free-standing (110) slab of monoclinic (P21/c) HfO$_2$ with 8 cation layers, under -3% biaxial strain, clean surfaces by r2SCAN+rVV10 (remark: not checked against measurements) → mean bond length in cation layer 1 (counted from the surface, mean of both faces) 2.042 Å, mean bond length in cation layer 2 (counted from the surface, mean of both faces) 2.103 Å, mean bond length in cation layer 3 (counted from the surface, mean of both faces) 2.101 Å, mean bond length in cation layer 4 (counted from the surface, mean of both faces) 2.106 Å
a free-standing (111) film of 5 cation layers cut from non-polar orthorhombic (Pbcn) ZrO2, indexed on a 5.0 × 5.6 × 5.2 Å cell, with 1 HF taken up on each face per 48 Å² cell by r2SCAN+rVV10 (remark: not checked against measurements; the Pbcn crystal isn't quite a minimum; it may have no barrier to the lower form; only metastable) → mean bond length in cation layer 1 (counted from the surface, mean of both faces) 2.069 Å, mean bond length in cation layer 2 (counted from the surface, mean of both faces) 2.097 Å, mean bond length in cation layer 3 (counted from the surface, mean of both faces) 2.096 Å
a free-standing (010) film of 6 cation layers cut from polar orthorhombic (Pca21) Hf0.5Zr0.5O2, polar axis c, Hf and Zr in alternate planes, with 1 H2O taken up on each face per 27 Å² cell by r2SCAN+rVV10 (remark: not checked against measurements) → mean bond length in cation layer 1 (counted from the surface, mean of both faces) 2.107 Å, mean bond length in cation layer 2 (counted from the surface, mean of both faces) 2.139 Å, mean bond length in cation layer 3 (counted from the surface, mean of both faces) 2.143 Å